Computed values

Calculations on a Zn atom (neighbours O at 1.89, 1.92, 2.05 and 2.08 Å; nearest metal In at 2.92 Å; 2.36 Å from the defect) at interstitial H (charge +1; as a hydroxyl; nearest metals Zn at 2.4 Å, In at 2.5 Å, In at 2.7 Å, In at 2.7 Å and Zn at 3.6 Å) in low-density amorphous structure of InGaZnO$_{4}$ at 5.24 grams per cubic centimetre with HSE06 ΔSCF on r²SCAN geometries (remark: not checked against measurements; a learned potential made the glass; without the cell's charged background, about 0.2 eV higher per unit of positive charge) yield a ΔBE(Zn 2p) relative to the Zn mean in the defect-free film of -0.03 eV.